Computed values

Task: estimate the B3LYP-D4/C-PCM with no outer waters result for [Y(C₄H₃O₆)(H₂O)₆] in aqueous solution (capped square antiprismatic, singlet, ligand bound by 1 alcohol O and 2 carboxyl O, protonated at alcohol O; ligand, in any protonation state: L-tartrate).
Answer: Y–O_alcohol distance to the ligand 2.237 Å, shortest Y–O(carboxyl) bond length 2.353 Å, maximum Y–O(carboxyl) bond distance 2.400 Å, shortest yttrium–water bond length 2.464 Å and longest Y–OH2 bond length 2.587 Å